Simulation summary

CsCrGe$_{2}$Cl$_{8}$ (P$\bar{3}$) was studied in hybrid DFT (HSE06), where its computed E$_{g}$ equals 3.1 eV.